Computed values

MACE-MPA-0 (machine-learned potential) predicts that KIn2CSb [P4mm] (+3% biaxial strain in the (001) plane) has a strain energy Es of 8.452 meV atom⁻¹ and a mean biaxial stress (tension positive) of 1.546 GPa.

rev-vdW-DF2 gives 2H-MoTe2 [P63/mmc] (+2% biaxial strain in the (0001) plane, other dimensions held) a strain energy Es of 9.200 meV atom⁻¹ and a mean biaxial stress (tension positive) of 2.893 GPa.

PET-MAD-S 1.6+D3(BJ) (machine-learned potential) gives Al₃PAs₂ [I4̄m2, No. 119] (+1.5% strain applied along the [100] axis) a strain energy Es of 1.599 meV atom⁻¹ and a uniaxial stress (tension positive) of 1.598 GPa.

MACE-MPA-0 (machine-learned potential) predicts that Sc₂TaNbO₈ [P2, No. 3] (+1.2% strain applied along the [100] axis) has a strain energy Es of 0.826 meV atom⁻¹ and a uniaxial stress (tension positive) of 1.858 GPa.

rigid-ion Morse (force field) gives magnesium metagermanate [R32, No. 155] (under biaxial strain of +0.8% in the (112̄0) plane) a strain energy Es of 1.443 meV atom⁻¹ and a mean biaxial stress (tension positive) of 2.914 GPa.

non-SCC DFTB (tight binding) predicts that alpha-quartz silicon dioxide [P3₂21, No. 154] ((0001) plane strained biaxially by +1%, remaining dimensions unchanged) has a strain energy Es of 0.572 meV atom⁻¹ and a mean biaxial stress (tension positive) of 0.733 GPa.

PBEsol predicts that AgCuAl [C2/m, No. 12] ((001) plane strained biaxially by +3%, remaining dimensions unchanged) (remark: doubtful) has a strain energy Es of 20.43 meV atom⁻¹.

CHGNet 0.3.0+D3(BJ) (machine-learned potential) predicts that BaSrHf₂O₆ [P4/mmm, No. 123] (+1.6% strain applied along the [100] axis) has a strain energy Es of 3.031 meV atom⁻¹ and a uniaxial stress (tension positive) of 4.253 GPa.

PET-OMat-S (machine-learned potential) predicts that Sc₂In₂AlN₅ [I4mm, No. 107] (uniaxially strained by +2.4% along [001], zero transverse strain) has a strain energy Es of 4.506 meV atom⁻¹ and a uniaxial stress (tension positive) of 4.723 GPa.

PBE+D3(BJ) predicts that BiSbTe3 [R3m] (+1.5% uniaxial strain along [1-100]) has a strain energy Es of 1.076 meV atom⁻¹ and a uniaxial stress (tension positive) of 0.743 GPa.

PBE gives a freestanding sheet of Bi₂InSbTe₆ (biaxial strain ε∥ = +1.5%) a strain energy Es of 2.695 meV atom⁻¹ and a mean in-plane 2D stress (positive = tensile) of 0.957 N/m.

PET-MAD-S 1.6 (machine-learned potential) predicts that HfTiZr₂O₈ [P4̄2m, No. 111] (+1.5% strain applied along the [001] axis) has a strain energy Es of 1.912 meV atom⁻¹ and a uniaxial stress (tension positive) of 3.648 GPa.

MACE-MPA-0+D3(BJ) (machine-learned potential) predicts that tellurium-I (+2% strain applied along the [11̄00] axis) (remark: doubtful: it relaxed to a cell whose proportions differ from the given one's by over 8%) has a strain energy Es of 0.760 meV atom⁻¹ and a uniaxial stress (tension positive) of 0.382 GPa.

PBEsol predicts that hafnium orthosilicate [F4̄3m, No. 216] (-3.6% strain applied along the [111] axis) has a strain energy Es of 7.361 meV atom⁻¹ and a uniaxial stress (tension positive) of -2.656 GPa.

optB88-vdW predicts that CsRbCu₂Hf₂N₄ [I4̄2m, No. 121] (under biaxial strain of +1% in the (001) plane) has a strain energy Es of 2.547 meV atom⁻¹ and a mean biaxial stress (tension positive) of 2.108 GPa.

SevenNet-0+D3(BJ) (machine-learned potential) gives corundum-type rhodium sesquioxide (under biaxial strain of +0.8% in the (0001) plane) a strain energy Es of 0.901 meV atom⁻¹ and a mean biaxial stress (tension positive) of 1.639 GPa.